First-principles data

formula  space group  theory  remark  ΔE<sub>f</sub> [eV per atom]  experimental value
GePt<sub>2</sub>Si  P2<sub>1</sub>/m  DFT (PBEsol)  -  -0.62  -
rhombohedral AlBiO<sub>3</sub>  R3c  DFT-LDA  -  -2.53  -
cubic perovskite KPbBr3  Pm-3m  DFT (PBEsol)  -  -1.29  -
PtPdSi2  P21/m  DFT-LDA  doubtful: it includes the strain energy of another functional's geometry  -0.68  -
LaLuO3  P3m1  revPBE  doubtful: it includes the strain energy of another functional's geometry  -3.17  -
H<sub>6</sub>Na<sub>3</sub>O<sub>7</sub>P  R3  DFT (PBE)  -  -1.58  -
TaReS3Te  P3m1  PBE+D3(BJ)  -  -0.52  -
Hf<sub>3</sub>O<sub>8</sub>Zr  P1  SCAN  doubtful: it includes the strain energy of another functional's geometry  -3.89  -
PtPb2  P31m  SevenNet-l3i5 (machine-learned potential)  -  -0.17  -
CuO<sub>4</sub>Sn<sub>3</sub>  Fmm2  rev-vdW-DF2  -  -1.20  -
K<sub>2</sub>MoO<sub>4</sub>  Fd-3m  DFT (PBEsol)  -  -2.13  K2MoO4 (C2/m): formation enthalpy = -1498.7 kJ/mol, or -2.219 eV/atom (298 K)
BiCl<sub>2</sub>N<sub>2</sub>Nb  Cmmm  DFT (PBE)  -  -0.36  -